Simulation summary

TiSnO4 [No. 109] was studied in r2SCAN, where its E_f equals -2.56 eV atom⁻¹. Within PBE, the (001) surface plane of CsBaPtAu [No. 11] is found to have a WF of 1.59 eV. Within r²SCAN+rVV10, the (110) surface of KAuS [Cmcm] is found to have a surface formation energy of 0.36 J m⁻². Within RPBE, the (001) surface plane of CeCo2Ge2 [No. 139] is found to have an adsorption energy of atomic carbon at the GGA-RPBE level of 2.88 eV, a ΔE_ads(CH3) at the RPBE level of 0.71 eV and a ΔE_C* − ΔE_CH3* from RPBE of 2.17 eV. Within our DFT code (r²SCAN), GaP:Mg ([Mg] = 10^17.4 cm⁻³, growth temperature 850 °C, anion share 0.7) is found to have a log10 of the hole concentration in cm⁻³ of 17.36, an acceptor ionization energy of 0.0392 eV and a solute supersaturation Δμ of -0.631 eV. TiW2B4 [Immm] was studied in r2SCAN, where its D_calc equals 11.40 g/cm^3, its decomposition energy ΔEd (compound minus competing phases) equals 8 meV/atom, its cohesive energy (E_coh) equals 7.17 eV atom⁻¹ and its D(EF) equals 0.28 per eV per atom. Within VASP (PBE), the negatively charged NV defect in cubic SiC with carbon, germanium and tin in the cap, side and back positions, respectively, at a strain of (0%, +2%, +2%) is found to have an axial zero-field splitting (ZFS) constant D of 1651 MHz, a transverse zero-field splitting E of 21.5 MHz, an isotropic hyperfine coupling of ¹³C at C1 of 72.1 MHz and a carbon-13 dipolar hyperfine constant b at the C1 site of 19.4 MHz. ScAlTeO6 [P312] was studied in r2SCAN, where its magnetic moment equals 0.00 μB per atom. Within r2SCAN, N_O in ScRhV2O8 [No. 12] is found to have a RT width of the acceptor PL band of 0.50 eV and a HR factor of the defect of 4.6. Within r2SCAN, Ti4Ge2N3 [No. 194] is found to have a magnetic moment of 0.00 μB per atom. ZnAs2O4 [P21/c] was studied in r²SCAN+D4, where its D_calc equals 4.66 g/cm^3 and its decomposition energy ΔEd (compound minus competing phases) equals -14 meV/atom. Measurements on it find a density of 4.62 g/cm³ (leiteite, single crystal). Within r²SCAN+rVV10, Cs2S2O3·H2O [No. 12] is found to have a volume per atom of 17.6 Å³/atom. Within r2SCAN, LiAuSb [F-43m] is found to have a D_calc of 8.54 g/cm^3, a decomposition energy ΔEd (compound minus competing phases) of -90 meV/atom, a cohesive energy (E_coh) of 3.02 eV atom⁻¹ and a D(EF) of 0.37 per eV per atom. Within PBE, the (010) surface plane of LaNi [No. 63] (spin-unpolarized) is found to have a WF of 2.36 eV. NaYO2 [No. 166] was studied in r2SCAN, where its magnetic moment equals 0.00 μB per atom. Within VASP (PBEsol with hybrid band edges), SiC (polytype 4H, dopant Al, dopant concentration 10^18.7/cm³, growth temp. 1600 °C, anion share 1) is found to have a log10 of the hole concentration in cm⁻³ of 16.39, a log10 of the compensating charge concentration in cm⁻³ of 14.7 and a solute supersaturation Δμ of -0.497 eV. Within r²SCAN+rVV10, ThS [Fm-3m] is found to have a magnetic moment of 0.00 μB per atom. Ni3Sb2Se2 [P-3m1] (compare: mixture) was studied in BEEF-vdW against the same mixture, where its E(compound) − E(competing-phase mixture) in BEEF-vdW equals 22 meV/atom. α-CaAlF5 was studied in a learned potential, on slabs that it relaxed and DFT didn't, where its weighted surface energy ⟨γ⟩ from the Wulff construction (slabs optimised with an ML potential, not with DFT) equals 0.64 J m⁻², its fractional contribution of the dominant facet family to the Wulff surface area, using MLFF-relaxed rather than DFT-relaxed slabs equals 56 %, its Wulff shape flatness (MLIP-relaxed slabs, no DFT relaxation) equals 1.31, its Wulff shape elongation (MLIP-relaxed slabs, no DFT relaxation) equals 1.29 and its sphericity Ψ of the Wulff construction from slabs optimized with a machine-learned interatomic potential and not with DFT equals 0.86. Within VASP (PBEsol), SnS grown in a hydrogen ambient (10^−4 bar, 380 °C, anion share 1) with Na at a doping level of 10^19.7 cm⁻³ and given a post-growth anneal at 350 °C (remark: hydrogen from H2 or its compound with the anion, whichever gives it the lower chemical potential) is found to have a log10 of the hole concentration in cm⁻³ of 19.72, a log10 dopant solubility [cm^-3] of 20.27 and a solute supersaturation Δμ of -0.192 eV. CuBeBr3 [No. 12] was studied in HSE06, where its calculated minimum direct energy gap equals 4.24 eV. Within our DFT code (r²SCAN), CuGaO2, doped with 10^20.68 cm⁻³ Na, grown at 1100 °C with anion share 1 and copper share 0.5 is found to have a solute supersaturation Δμ of 0.0598 eV. Within VASP (PBEsol with hybrid band edges), GaAs grown in a hydrogen ambient (10^−1 bar, 720 °C, anion share 0.38) with Zn at a doping level of 10^17.85 cm⁻³ and given a post-growth anneal at 400 °C (remark: in holes, at the solubility limit) is found to have a log₁₀ of the upper limit on doping in cm⁻³ of 19.55. BaTh3Au2 [No. 123] was studied in PET-MAD, harmonic (on a structure that the potential relaxed and DFT didn't), where its minimum optical mode frequency at Γ from a machine-learning force field (MLFF, imaginary modes negative) equals 38 cm-1, its MLIP highest zone-center phonon frequency without the non-analytical correction equals 109 cm-1, its phonon ω_min over cell-doubling q (ML potential, < 0 if imaginary) equals -16 cm-1, its most negative phonon frequency (MLIP, 0 if no imaginary modes) equals -16 cm-1 and its MLIP maximum phonon frequency equals 109 cm-1. LiNdSe2 [No. 141] was studied in r²SCAN+rVV10 (remark: 4f moments left out), where its magnetic moment equals 0.00 μB per atom. The (10-11) surface plane of Cd3Zn2Cl10 [No. 166] was studied in r²SCAN+rVV10, where its surface formation energy equals 0.16 J m⁻². Within r²SCAN+rVV10, the (110) surface plane of B2 VRu [No. 221] is found to have a surface formation energy of 2.95 J m⁻². The (010) surface plane of Ca3La8N9H2 [No. 12] was studied in r²SCAN+rVV10, where its WF equals 2.24 eV. Zr2PbC [P63/mmc] was studied in r2SCAN, where its E_f equals -0.80 eV atom⁻¹. Sn17BSe35F [Cm] was studied in r²SCAN+rVV10, where its volume per atom equals 26.1 Å³/atom. Within our DFT code (r²SCAN, Freysoldt), the silicon defect in Al36Ga12N48 is found to have a depth of the thermodynamic transition level ε(+/−) of -0.476 eV, a correlation energy (U) of 1.05 eV and a vertical (optical) ionisation energy of 0.589 eV. Within r²SCAN+rVV10, the (0001) surface plane of PbS2O6F2 [No. 147] is found to have an electron affinity at the semilocal level of 3.64 eV and a semi-local DFT ionization potential (IP) of 8.07 eV.